Calculated properties

* amorphous InGaZnO<sub>4</sub> with a low mass density of 5.24 g cm⁻³, O vacancy (charge +1; the missing O was bonded to 1 In and 2 Zn; nearest metals Zn at 1.7 Å, In at 2.2 Å, Zn at 2.3 Å, Zn at 3.7 Å and In at 4.0 Å): HSE06 on r2SCAN geometries (remark: not checked against measurements; a learned potential made the glass; this form is never the stable one in HSE06) standard deviation of the whole ESR pattern from In, Ga and H hyperfine splittings 326.6 mT, standard deviation of the whole ESR pattern from In, Ga and H hyperfine splittings (without the nucleus that adds most) 10.2 mT, participation ratio of the spin (as a share of a cell of about 170 atoms) 0.038